Calculated properties

diamond (C), substitutional tungsten dopant (W<sub>C</sub>), charge +1, spin 1/2, about D2d symmetry, nucleus: C with 4 C at 1.52 to 1.55 Å, 3.94 Å from the atom with the most spin, mean of 8 alike / HSE / ¹³C isotropic hyperfine parameter a<sub>iso</sub>: 2.12 MHz / dipolar ¹³C hyperfine coupling constant T (A∥ = a<sub>iso</sub> + 2T): 0.55 MHz / N↑ − N↓ in the atom's Voronoi cell: 0.003 electrons / p contribution to the site's PAW-sphere spin magnetisation: 0.001 electrons
β-SiC, boron–boron defect pair (B<sub>C</sub>–B<sub>Si</sub>), 3C polytype, charge -1, spin 1/2, about C3v symmetry, nucleus: C with 4 Si at 1.88 to 1.90 Å, 6.09 Å from the atom with the most spin, mean of 3 alike / HSE / ¹³C isotropic hyperfine parameter a<sub>iso</sub>: 6.08 MHz / dipolar ¹³C hyperfine coupling constant T (A∥ = a<sub>iso</sub> + 2T): 1.21 MHz / N↑ − N↓ in the atom's Voronoi cell: 0.011 electrons / net s-electron spin within the atom's projector augmented-wave sphere: 0.001 electrons / p contribution to the site's PAW-sphere spin magnetisation: 0.006 electrons